* a shorted capacitor of wurtzite AlN (0001) between Ti-ended TiN(111) electrodes, 6 cation planes thick, rock-salt TiN strained to fit the film, abrupt single-domain model, at the interface that the polarization points away from: r2SCAN+rVV10 (remark: not checked against measurements) distance along the interface normal from the film's last cations to the 1st electrode layer 2.62 Å, buckling Δz of the first electrode plane 0.00 Å, areal charge density σ of the nearer electrode half from Bader analysis 5.36 e/nm², mean Bader charge on the outermost nitrogen atoms of the film -2.27 e, furthest extent of the film's nitrogen beyond its last cation layer towards the electrode 0.58 Å
* Pca2_1 HfO2(111) ferroelectric capacitor with V-terminated VN(111) electrodes under short-circuit boundary conditions, 6 cation planes thick, rock-salt VN strained to fit the film, abrupt single-domain model, polarization counted from cubic fluorite, at the interface that the polarization points away from: r2SCAN+rVV10 (remark: not checked against measurements; the electrode is strained by up to 7.3%; an electrode reconstructed) distance along the interface normal from the film's last cations to the 1st electrode layer 2.65 Å, buckling Δz of the first electrode plane 0.31 Å, areal charge density σ of the nearer electrode half from Bader analysis 4.00 e/nm², mean Bader charge on the outermost oxygen atoms of the film -1.38 e, furthest extent of the film's oxygen beyond its last cation layer towards the electrode 1.25 Å
* a shorted capacitor of wurtzite GaN (0001) between Ti(0001) electrodes, 8 cation planes thick, hcp Ti strained to fit the film, single domain, at the interface that the polarization points toward: r2SCAN+rVV10 (remark: not checked against measurements; an electrode reconstructed; an interface reacted; the film reconstructed here) distance along the interface normal from the film's last cations to the 1st electrode layer 2.06 Å, buckling Δz of the first electrode plane 3.38 Å, areal charge density σ of the nearer electrode half from Bader analysis 18.97 e/nm², mean Bader charge on the outermost nitrogen atoms of the film -1.71 e, furthest extent of the film's nitrogen beyond its last cation layer towards the electrode 3.28 Å
* shorted capacitor of monoclinic (P21/c) ZrO2 (001) between Ti-ended TiN(111) electrodes, 8 cation planes thick, clamped to the polar phase's lattice, twofold axis a along the polar phase's long axis, rock-salt TiN strained to fit the film, abrupt single-domain model, at the narrower of its two interfaces: r2SCAN+rVV10 (remark: not checked against measurements; the film reconstructed here) distance along the interface normal from the film's last cations to the 1st electrode layer 2.67 Å, buckling Δz of the first electrode plane 0.16 Å, areal charge density σ of the nearer electrode half from Bader analysis 5.93 e/nm², mean Bader charge on the outermost oxygen atoms of the film -1.42 e, furthest extent of the film's oxygen beyond its last cation layer towards the electrode 1.49 Å
* MFM capacitor of tetragonal (P4mm) BaTiO3 (001) with its TiN(001) top and bottom electrodes shorted, 17 cation planes thick, ending in BaO, rock-salt TiN strained to fit the film, abrupt single-domain model, at the interface that the polarization points toward: r2SCAN+rVV10 (remark: not checked against measurements; the electrode is strained by up to 6.1%) distance along the interface normal from the film's last cations to the 1st electrode layer 2.91 Å, buckling Δz of the first electrode plane 0.36 Å, areal charge density σ of the nearer electrode half from Bader analysis -0.94 e/nm², mean Bader charge on the outermost oxygen atoms of the film -1.26 e, furthest extent of the film's oxygen beyond its last cation layer towards the electrode -0.04 Å
* short-circuited Mo(110)/Hf0.5Zr0.5O2(001)/Mo(110) capacitor with a polar Pca2_1 film, 8 cation planes thick, ordered alloy, bcc Mo strained to fit the film, abrupt single-domain model, polarization counted from cubic fluorite, with 1/2 O removed for each outermost cation at its top interface, polarized away from the top interface, at the interface that the polarization points toward: r2SCAN+rVV10 (remark: not checked against measurements; the film reconstructed here) distance along the interface normal from the film's last cations to the 1st electrode layer 2.56 Å, buckling Δz of the first electrode plane 0.31 Å, areal charge density σ of the nearer electrode half from Bader analysis 0.38 e/nm², mean Bader charge on the outermost oxygen atoms of the film -1.26 e, furthest extent of the film's oxygen beyond its last cation layer towards the electrode 1.10 Å
* W(110)/wz-Al0.67Sc0.33N(0001)/W(110) heterostructure under short-circuit conditions, 8 cation planes thick, ordered alloy with zigzag chains of the rarer cation, bcc W strained to fit the film, abrupt single-domain model, at the interface that the polarization points toward: r2SCAN+rVV10 (remark: not checked against measurements) distance along the interface normal from the film's last cations to the 1st electrode layer 2.61 Å, buckling Δz of the first electrode plane 0.36 Å, areal charge density σ of the nearer electrode half from Bader analysis -3.75 e/nm², mean Bader charge on the outermost nitrogen atoms of the film -2.21 e, furthest extent of the film's nitrogen beyond its last cation layer towards the electrode -0.33 Å
* shorted PbTiO3 FeCAP (P4mm phase, (001) orientation) with RuO2-terminated SrRuO3(001) on both sides, 17 cation planes thick, ending in PbO, cubic perovskite SrRuO3 strained to fit the film, abrupt single-domain model, at the interface that the polarization points away from: r2SCAN+rVV10 (remark: not checked against measurements) distance along the interface normal from the film's last cations to the 1st electrode layer 2.33 Å, buckling Δz of the first electrode plane 0.12 Å, areal charge density σ of the nearer electrode half from Bader analysis 0.15 e/nm², mean Bader charge on the outermost oxygen atoms of the film -1.09 e, furthest extent of the film's oxygen beyond its last cation layer towards the electrode 0.31 Å
* wurtzite GaN(0001) sandwiched between short-circuited Re(0001) electrodes, 8 cation planes thick, hcp Re strained to fit the film, abrupt single-domain model, at the interface that the polarization points toward: r2SCAN+rVV10 (remark: not checked against measurements; the film reconstructed here) distance along the interface normal from the film's last cations to the 1st electrode layer 2.45 Å, buckling Δz of the first electrode plane 0.07 Å, areal charge density σ of the nearer electrode half from Bader analysis -1.16 e/nm², mean Bader charge on the outermost nitrogen atoms of the film -1.56 e, furthest extent of the film's nitrogen beyond its last cation layer towards the electrode -0.70 Å
* polar Pca2_1 Hf0.5Zr0.5O2(001) slab between the Ta faces of two TaN(111) electrodes shorted together, 4 cation planes thick, ordered alloy, rock-salt TaN strained to fit the film, abrupt single-domain model, polarization counted from cubic fluorite, at the interface that the polarization points away from: r2SCAN+rVV10 (remark: not checked against measurements; an electrode reconstructed) distance along the interface normal from the film's last cations to the 1st electrode layer 2.87 Å, buckling Δz of the first electrode plane 0.15 Å, areal charge density σ of the nearer electrode half from Bader analysis 5.11 e/nm², mean Bader charge on the outermost oxygen atoms of the film -1.35 e, furthest extent of the film's oxygen beyond its last cation layer towards the electrode 1.68 Å
* Al(111)/wz-AlN(0001)/Al(111) heterostructure under short-circuit conditions, 6 cation planes thick, fcc Al strained to fit the film, abrupt single-domain model, at the interface that the polarization points away from: r2SCAN+rVV10 (remark: not checked against measurements; an electrode reconstructed) distance along the interface normal from the film's last cations to the 1st electrode layer 2.85 Å, buckling Δz of the first electrode plane 2.00 Å, areal charge density σ of the nearer electrode half from Bader analysis 6.90 e/nm², mean Bader charge on the outermost nitrogen atoms of the film -2.41 e, furthest extent of the film's nitrogen beyond its last cation layer towards the electrode 0.62 Å
* shorted PbZr0.5Ti0.5O3 FeCAP (P4mm phase, (001) orientation) with RuO2-terminated SrRuO3(001) on both sides, 17 cation planes thick, ending in PbO, ordered alloy, cubic perovskite SrRuO3 strained to fit the film, abrupt single-domain model, at the interface that the polarization points toward: r2SCAN+rVV10 (remark: not checked against measurements) distance along the interface normal from the film's last cations to the 1st electrode layer 1.58 Å, buckling Δz of the first electrode plane 0.15 Å, areal charge density σ of the nearer electrode half from Bader analysis -3.07 e/nm², mean Bader charge on the outermost oxygen atoms of the film -1.19 e, furthest extent of the film's oxygen beyond its last cation layer towards the electrode -0.35 Å
* short-circuited RuAl(110)/Hf0.5Zr0.5O2(001)/RuAl(110) capacitor with a ferroelectric Pca2_1 film, 8 cation planes thick, ordered alloy, CsCl-type RuAl strained to fit the film, abrupt single-domain model, polarization counted from cubic fluorite, at the interface that the polarization points away from: r2SCAN+rVV10 (remark: not checked against measurements) distance along the interface normal from the film's last cations to the 1st electrode layer 2.72 Å, buckling Δz of the first electrode plane 0.28 Å, areal charge density σ of the nearer electrode half from Bader analysis 3.93 e/nm², mean Bader charge on the outermost oxygen atoms of the film -1.39 e, furthest extent of the film's oxygen beyond its last cation layer towards the electrode 1.57 Å
* a shorted capacitor of polar (Pca21) Hf0.5Zr0.5O2 (111) between V-ended VN(111) electrodes, 6 cation planes thick, ordered alloy, rock-salt VN strained to fit the film, abrupt single-domain model, polarization counted from cubic fluorite, at the interface that the polarization points toward: r2SCAN+rVV10 (remark: not checked against measurements; the electrode is strained by up to 6.9%; an electrode reconstructed) distance along the interface normal from the film's last cations to the 1st electrode layer 2.71 Å, buckling Δz of the first electrode plane 0.19 Å, areal charge density σ of the nearer electrode half from Bader analysis 3.43 e/nm², mean Bader charge on the outermost oxygen atoms of the film -1.33 e, furthest extent of the film's oxygen beyond its last cation layer towards the electrode 1.53 Å
* a shorted capacitor of tetragonal (P4mm) BaTiO3 (001) between SrO-ended SrRuO3(001) electrodes, 13 cation planes thick, ending in TiO2, cubic perovskite SrRuO3 strained to fit the film, abrupt single-domain model, at the interface that the polarization points toward: r2SCAN+rVV10 (remark: not checked against measurements) distance along the interface normal from the film's last cations to the 1st electrode layer 1.88 Å, buckling Δz of the first electrode plane 0.06 Å, areal charge density σ of the nearer electrode half from Bader analysis 1.01 e/nm², mean Bader charge on the outermost oxygen atoms of the film -1.31 e, furthest extent of the film's oxygen beyond its last cation layer towards the electrode -0.03 Å
* a shorted capacitor of polar (Pca21) Hf0.5Zr0.5O2 (001) between Ti-ended TiC(111) electrodes, 8 cation planes thick, ordered alloy, rock-salt TiC strained to fit the film, abrupt single-domain model, polarization counted from cubic fluorite, at the interface that the polarization points away from: r2SCAN+rVV10 (remark: not checked against measurements; the film became distorted at an interface) distance along the interface normal from the film's last cations to the 1st electrode layer 2.81 Å, buckling Δz of the first electrode plane 0.17 Å, areal charge density σ of the nearer electrode half from Bader analysis 6.10 e/nm², mean Bader charge on the outermost oxygen atoms of the film -1.40 e, furthest extent of the film's oxygen beyond its last cation layer towards the electrode 1.62 Å
* short-circuited Ru(0001)/Hf0.5Zr0.5O2(111)/Ru(0001) capacitor with a polar Pca2_1 film, 6 cation planes thick, ordered alloy, at -2% biaxial strain, hcp Ru strained to fit the film, abrupt single-domain model, polarization counted from cubic fluorite, at the interface that the polarization points away from: r2SCAN+rVV10 (remark: not checked against measurements) distance along the interface normal from the film's last cations to the 1st electrode layer 2.96 Å, buckling Δz of the first electrode plane 0.14 Å, areal charge density σ of the nearer electrode half from Bader analysis 1.51 e/nm², mean Bader charge on the outermost oxygen atoms of the film -1.25 e, furthest extent of the film's oxygen beyond its last cation layer towards the electrode 1.02 Å
* Pca2_1 Hf0.5Zr0.5O2(111) ferroelectric capacitor with Pd(111) electrodes under short-circuit boundary conditions, 6 cation planes thick, ordered alloy, fcc Pd strained to fit the film, abrupt single-domain model, polarization counted from cubic fluorite, at the interface that the polarization points away from: r2SCAN+rVV10 (remark: not checked against measurements) distance along the interface normal from the film's last cations to the 1st electrode layer 2.96 Å, buckling Δz of the first electrode plane 0.17 Å, areal charge density σ of the nearer electrode half from Bader analysis 0.65 e/nm², mean Bader charge on the outermost oxygen atoms of the film -1.23 e, furthest extent of the film's oxygen beyond its last cation layer towards the electrode 1.07 Å
* short-circuited SrVO3(001)/wurtzite AlN(0001)/SrVO3(001) capacitor with SrO-terminated electrodes, 8 cation planes thick, cubic perovskite SrVO3 strained to fit the film, single domain, at the interface that the polarization points toward: r2SCAN+rVV10 (remark: not checked against measurements; an electrode reconstructed; an interface reacted) distance along the interface normal from the film's last cations to the 1st electrode layer 2.43 Å, buckling Δz of the first electrode plane 1.01 Å, areal charge density σ of the nearer electrode half from Bader analysis -3.35 e/nm², mean Bader charge on the outermost nitrogen atoms of the film -2.41 e, furthest extent of the film's nitrogen beyond its last cation layer towards the electrode -0.21 Å
* zero-bias junction of w-AlN(0001) with O-terminated IrO2(100) on both sides, 8 cation planes thick, rutile IrO2 strained to fit the film, single domain, at the interface that the polarization points away from: r2SCAN+rVV10 (remark: not checked against measurements; an electrode reconstructed; an interface reacted) distance along the interface normal from the film's last cations to the 1st electrode layer 1.09 Å, buckling Δz of the first electrode plane 2.14 Å, areal charge density σ of the nearer electrode half from Bader analysis -5.38 e/nm², mean Bader charge on the outermost nitrogen atoms of the film -1.44 e, furthest extent of the film's nitrogen beyond its last cation layer towards the electrode 2.18 Å
* a shorted capacitor of tetragonal (P4mm) PbTiO3 (001) between Pt(001) electrodes, 17 cation planes thick, ending in TiO2, fcc Pt strained to fit the film, abrupt single-domain model, with Nb in place of all the outermost cations at its top interface, polarized away from the top interface, at the interface that the polarization points toward: r2SCAN+rVV10 (remark: not checked against measurements) distance along the interface normal from the film's last cations to the 1st electrode layer 2.08 Å, buckling Δz of the first electrode plane 0.00 Å, areal charge density σ of the nearer electrode half from Bader analysis -2.19 e/nm², mean Bader charge on the outermost oxygen atoms of the film -1.19 e, furthest extent of the film's oxygen beyond its last cation layer towards the electrode -0.44 Å
* a shorted capacitor of tetragonal (P42/nmc) ZrO2 (100) between W(110) electrodes, 8 cation planes thick, clamped to the polar phase's lattice, pseudocubic indices, fourfold axis in the plane along the polar phase's long axis, bcc W strained to fit the film, abrupt single-domain model, at the narrower of its two interfaces: r2SCAN+rVV10 (remark: not checked against measurements) distance along the interface normal from the film's last cations to the 1st electrode layer 2.65 Å, buckling Δz of the first electrode plane 0.24 Å, areal charge density σ of the nearer electrode half from Bader analysis 2.30 e/nm², mean Bader charge on the outermost oxygen atoms of the film -1.27 e, furthest extent of the film's oxygen beyond its last cation layer towards the electrode 1.22 Å
* zero-bias junction of w-Ga0.67Sc0.33N(0001) with Ti-terminated TiN(111) on both sides, 8 cation planes thick, ordered alloy with zigzag chains of the rarer cation, rock-salt TiN strained to fit the film, single domain, at the interface that the polarization points toward: r2SCAN+rVV10 (remark: not checked against measurements; an interface reacted; the film reconstructed here) distance along the interface normal from the film's last cations to the 1st electrode layer 2.55 Å, buckling Δz of the first electrode plane 0.02 Å, areal charge density σ of the nearer electrode half from Bader analysis 11.63 e/nm², mean Bader charge on the outermost nitrogen atoms of the film -1.66 e, furthest extent of the film's nitrogen beyond its last cation layer towards the electrode 1.39 Å
* polar Pca2_1 Hf0.5Zr0.5O2(001) slab between the Ti faces of two TiN(111) electrodes shorted together, 8 cation planes thick, ordered alloy, rock-salt TiN strained to fit the film, abrupt single-domain model, polarization counted from cubic fluorite, with 1/2 O added for each outermost cation at its top interface, polarized away from the top interface, at the interface that the polarization points away from: r2SCAN+rVV10 (remark: not checked against measurements; the film became distorted at an interface) distance along the interface normal from the film's last cations to the 1st electrode layer 2.82 Å, buckling Δz of the first electrode plane 0.12 Å, areal charge density σ of the nearer electrode half from Bader analysis 8.99 e/nm², mean Bader charge on the outermost oxygen atoms of the film -1.41 e, furthest extent of the film's oxygen beyond its last cation layer towards the electrode 1.66 Å
* Pt(111)/wz-Al0.67Sc0.33N(0001)/Pt(111) heterostructure under short-circuit conditions, 8 cation planes thick, ordered alloy with zigzag chains of the rarer cation, fcc Pt strained to fit the film, abrupt single-domain model, with Si in place of all the outermost cations at its top interface, polarized toward the top interface, at the interface that the polarization points toward: r2SCAN+rVV10 (remark: not checked against measurements; an electrode reconstructed; the film reconstructed here) distance along the interface normal from the film's last cations to the 1st electrode layer 1.69 Å, buckling Δz of the first electrode plane 1.72 Å, areal charge density σ of the nearer electrode half from Bader analysis -9.53 e/nm², mean Bader charge on the outermost nitrogen atoms of the film -2.18 e, furthest extent of the film's nitrogen beyond its last cation layer towards the electrode -0.53 Å
* zero-bias junction of w-Al0.67Sc0.33N(0001) with N-terminated ZrN(111) on both sides, 8-cation-layer film, minority cations ordered in zigzag chains, rocksalt ZrN electrodes strained to the film lattice, monodomain with sharp interfaces, at the contact where P points away from the electrode: r2SCAN+rVV10 (remark: not checked against measurements; an electrode reconstructed) distance along the interface normal from the film's last cations to the 1st electrode layer 3.35 Å, buckling Δz of the first electrode plane 0.33 Å, areal charge density σ of the nearer electrode half from Bader analysis 3.45 e/nm², mean Bader charge on the outermost nitrogen atoms of the film -2.11 e, furthest extent of the film's nitrogen beyond its last cation layer towards the electrode 0.68 Å
* short-circuited W(110)/Hf0.5Zr0.5O2(001)/W(110) capacitor with a polar Pca2_1 film, 8 cation planes thick, ordered alloy, bcc W strained to fit the film, abrupt single-domain model, polarization counted from cubic fluorite, with 1/2 O removed for each outermost cation at its top interface, polarized toward the top interface, at the interface that the polarization points toward: r2SCAN+rVV10 (remark: not checked against measurements; the film reconstructed here) distance along the interface normal from the film's last cations to the 1st electrode layer 2.47 Å, buckling Δz of the first electrode plane 0.28 Å, areal charge density σ of the nearer electrode half from Bader analysis -2.57 e/nm², mean Bader charge on the outermost oxygen atoms of the film -1.28 e, furthest extent of the film's oxygen beyond its last cation layer towards the electrode 0.77 Å
* Al(111)/wz-Al0.67Sc0.33N(0001)/Al(111) heterostructure under short-circuit conditions, 8 cation planes thick, ordered alloy with zigzag chains of the rarer cation, fcc Al strained to fit the film, abrupt single-domain model, with 1 N removed and 1 O added for each outermost cation at its top interface, polarized toward the top interface, at the interface that the polarization points away from: r2SCAN+rVV10 (remark: not checked against measurements; an electrode reconstructed) distance along the interface normal from the film's last cations to the 1st electrode layer 2.56 Å, buckling Δz of the first electrode plane 0.89 Å, areal charge density σ of the nearer electrode half from Bader analysis 5.21 e/nm², mean Bader charge on the outermost nitrogen atoms of the film -2.29 e, furthest extent of the film's nitrogen beyond its last cation layer towards the electrode 0.54 Å
* a shorted capacitor of tetragonal (P4mm) PbZr0.5Ti0.5O3 (001) between Pt(001) electrodes, 17 cation planes thick, ending in (Zr,Ti)O2, ordered alloy, fcc Pt strained to fit the film, abrupt single-domain model, at the interface that the polarization points away from: r2SCAN+rVV10 (remark: not checked against measurements) distance along the interface normal from the film's last cations to the 1st electrode layer 2.37 Å, buckling Δz of the first electrode plane 0.00 Å, areal charge density σ of the nearer electrode half from Bader analysis 1.36 e/nm², mean Bader charge on the outermost oxygen atoms of the film -1.13 e, furthest extent of the film's oxygen beyond its last cation layer towards the electrode 0.29 Å
* a shorted capacitor of tetragonal (P4mm) PbTiO3 (001) between TiN(001) electrodes, 16 cation planes thick, ending in TiO2 below and PbO above, rock-salt TiN strained to fit the film, abrupt single-domain model, polarized toward the top interface, at the interface that the polarization points toward: r2SCAN+rVV10 (remark: not checked against measurements; the electrode is strained by up to 8.1%) distance along the interface normal from the film's last cations to the 1st electrode layer 2.74 Å, buckling Δz of the first electrode plane 0.38 Å, areal charge density σ of the nearer electrode half from Bader analysis -0.78 e/nm², mean Bader charge on the outermost oxygen atoms of the film -1.20 e, furthest extent of the film's oxygen beyond its last cation layer towards the electrode -0.19 Å
* shorted capacitor of polar (Pca21) Hf0.5Zr0.5O2 (001) on Ti-ended TiN(111) and under W(110), 8 cation planes thick, ordered alloy, rock-salt TiN and bcc W strained to fit the film, abrupt single-domain model, polarization counted from cubic fluorite, polarized toward the top interface, at the interface that the polarization points away from: r2SCAN+rVV10 (remark: not checked against measurements) distance along the interface normal from the film's last cations to the 1st electrode layer 2.80 Å, buckling Δz of the first electrode plane 0.16 Å, areal charge density σ of the nearer electrode half from Bader analysis 6.23 e/nm², mean Bader charge on the outermost oxygen atoms of the film -1.40 e, furthest extent of the film's oxygen beyond its last cation layer towards the electrode 1.71 Å
* Pca2_1 Hf0.5Zr0.5O2(001) ferroelectric capacitor with Ta(001) electrodes under short-circuit boundary conditions, 8 cation planes thick, ordered alloy, bcc Ta strained to fit the film, abrupt single-domain model, polarization counted from cubic fluorite, at the interface that the polarization points toward: r2SCAN+rVV10 (remark: not checked against measurements; the film reconstructed here) distance along the interface normal from the film's last cations to the 1st electrode layer 2.51 Å, buckling Δz of the first electrode plane 0.40 Å, areal charge density σ of the nearer electrode half from Bader analysis 2.54 e/nm², mean Bader charge on the outermost oxygen atoms of the film -1.37 e, furthest extent of the film's oxygen beyond its last cation layer towards the electrode 1.07 Å